Mo((CH3)3CN)2(N(CH3)2)2 adsorbed on Mo(110) precovered with 24.0 B per nm², 1.75 nm² cell by rev-vdW-DF2 (remark: the search may have missed a lower arrangement of the layer) => nearest surface B distance from adsorbate Mo 2.33 Å, longest C–C bond in the adsorbed species 1.55 Å